DFT results

Q: What does HSEsol give for N substituting for O in RbAgO2 in Cmcm (1 in 16)?
A: The theoretical max. energy gap near EF is 2.832 eV, the theoretical HOMO-LUMO gap is 2.832 eV, the cell spin magnetic moment is 1 Bohr magnetons and the max. atomic spin moment ms is 0.806 Bohr magnetons.

Task: estimate the HSE06 hybrid DFT result for orthorhombic Ca₂CdSb₂(010) surface in No. 62 (film thickness 9.2 Å).
Answer: theoretical minimum direct band gap 1.114 eV

Q: What does r2SCAN meta-GGA give for Ca4Ga8Sn3Ge in I4/mmm?
A: The DOS within ~0.4 eV of EF is 0.424 states/eV per atom and the ΔE_mix vs. P4/mmm CaGa₂Sn and P4/mmm CaGa₂Ge is -1.152 meV per atom.

Task: estimate the r2SCAN meta-GGA result for SrCoGe2O6 in C2/c.
Answer: cell volume per atom 12.5 Å³/atom

Task: estimate the DFT-LDA result for Fe substituting for Cu (Fe_Cu) in tetragonal TaNb₄Cu₄Si₄ in No. 87 (1 of 8 replaced) (remark: doubtful: it includes the strain energy of another functional's geometry).
Answer: substitutional energy 0.34 eV

Q: What does r2SCAN meta-GGA give for Ge substituting for Pt (Ge_Pt) in trigonal Pt₂In₃ in No. 164 (1 of 12 replaced)?
A: The lattice parameter along the a axis is 4.586 Å, the cell parameter along the c axis is 5.611 Å, the average distance from the dopant site to its 11 nearest neighbors is 3.031 Å and the volumetric strain based on volume per atom is 1.583 %.

Task: estimate the DFT (PBEsol) result for monoclinic Pt₂NiCu₂Al₇ in No. 8.
Answer: DOS within ~0.4 eV of EF 0.434 states/eV per atom

Task: estimate the r2SCAN meta-GGA result for Si substituting for As (Si_As) (next to 6 Rh and 3 Sc) in trigonal ScRhAs in No. 157 (1 of 9 replaced).
Answer: DOS within ~0.4 eV of EF 0.594 states/eV per atom

Q: What does rev-vdW-DF2 give for Te substituting for Cd in CdIn2O4 in I41/amd (1 in 4)?
A: The theoretical max. energy gap near EF is 0.976 eV and the theoretical HOMO-LUMO gap is 0.000 eV.

Q: What does BEEF-vdW give for tetragonal YbFe₄Ge₂ in No. 136 (remark: doubtful: it includes the strain energy of another functional's geometry)?
A: The formation energy is -0.15 eV per atom.

Task: estimate the PBEsol+DMFT result for orthorhombic Pd₃Cu₃Sn₂ in No. 47.
Answer: theoretical energy band gap 0.00 eV

Q: What does vdW-DF3-opt1 give for a (11-20) film of BaAgSi (about 11 Å thick (on the ordered crystal's own axes))?
A: The DOS within ~0.2 eV of EF is 0.873 states/eV per atom.

Task: estimate the DFT (PBEsol) result for Ge substituting for Bi (Ge_Bi) (site 2 of 2) in orthorhombic Ca₂Bi₂O₇ in No. 74 (1 of 8 replaced).
Answer: substitutional energy -1.43 eV

Task: estimate the HSE06 hybrid DFT result for cubic IrIn₂(110) surface in No. 225 (film thickness 11.2 Å).
Answer: electron work function 4.31 eV

Task: estimate the r2SCAN meta-GGA result for monoclinic Fe₇Ni₃(100) surface in No. 12 (film thickness 6.3 Å) (remark: doubtful).
Answer: spin polarisation in the vicinity of the Fermi level -68.34 %

Q: What does PET-OMat-S (machine-learned potential) give for a neutral Ga vacancy (V_Ga) in tetragonal Ru₄Zn₂GaGe in No. 123 (vs. pure elements, 32 atoms/cell)?
A: The formation enthalpy is 3.61 eV.

Q: What does r2SCAN meta-GGA give for rhombohedral YTaN₂(101̄0) surface in No. 166 (film thickness 3.7 Å) (remark: doubtful)?
A: The DOS within ~0.2 eV of EF is 0.355 states/eV per atom.

Q: What does DFT (PBEsol) give for Au substituting for Rh in ZrRhP in Pnma (1 in 8)?
A: The substitutional energy is 2.26 eV.

Q: What does DFT-LDA give for Ge substituting for Sb (site 2 of 3) in Ga5Al2P4Sb3 in Cm (1 in 9) (remark: doubtful)?
A: The cell spin magnetic moment is 0.323 Bohr magnetons and the max. atomic spin moment ms is 0.049 Bohr magnetons.

Q: What does HSE06 hybrid DFT give for orthorhombic Co₆Hf₂ZrSi₆ in No. 69?
A: The DOS within ~0.4 eV of EF is 0.288 states/eV per atom.

Q: What does GW (G0W0@HSE06) give for monoclinic ordered Mg₀.₅Cd₀.₂₅Zn₀.₂₅Te in No. 8?
A: The theoretical energy band gap is 2.91 eV.

Q: What does r2SCAN-L give for V6TeSe in Pm-3?
A: The DOS within ~0.4 eV of EF is 0.659 states/eV per atom.

Task: estimate the HSE06 hybrid DFT result for a neutral Se vacancy (site 3 of 4) in Hg2Zn5Se7 in Imm2 (28-atom cell).
Answer: theoretical max. energy gap near EF 1.789 eV and theoretical HOMO-LUMO gap 1.789 eV

Task: estimate the r2SCAN meta-GGA result for rhombohedral Co₂Pd₂Ni(112̄0) surface in No. 160 (film thickness 6.5 Å).
Answer: net magnetization 1.05 μB/atom

Task: estimate the DFT-LDA result for orthorhombic BaCa₂Au₂(010) surface in No. 36 (film thickness 14.6 Å) (remark: doubtful).
Answer: DOS within ~0.2 eV of EF 0.727 states/eV per atom

Task: estimate the SevenNet-l3i5 (machine-learned potential) result for a neutral Br vacancy in CoTeBr in Pmmn (24-atom cell, from the pure elements) (remark: doubtful: it includes the strain energy of another functional's geometry).
Answer: formation enthalpy 1.82 eV

Q: What does PBEsol+D3(BJ) give for antifluorite magnesium methanide(110) surface (film thickness 7.7 Å)?
A: The CBM depth below vacuum is 3.65 eV.

Task: estimate the PET-OMAD-S (machine-learned potential) result for monoclinic Pd₃AsSe(001) surface in No. 12 (film thickness 12.8 Å).
Answer: surface energy γ 0.47 J/m²

Task: estimate the r2SCAN meta-GGA result for Pd substituting for Cu (Pd_Cu) in stannite Cu₂CdGeTe₄ (1 of 8 replaced).
Answer: theoretical HOMO-LUMO gap 0.000 eV

Task: estimate the OFR2 result for CrCoNi2S4 in P-42m.
Answer: net magnetization 0.32 μB/atom

Q: What does mBEEF give for hexagonal CaAuP(112̄0) surface in No. 194 (film thickness 4.2 Å)?
A: The ionization energy is 4.25 eV.

Q: What does r2SCAN+rVV10 give for Ga substituting for Al (Ga_Al) (next to 6 Al, 4 Ni and 4 Ru) in tetragonal RuRhNiAl₃ in No. 99 (1 of 12 replaced)?
A: The substitutional energy is 0.64 eV.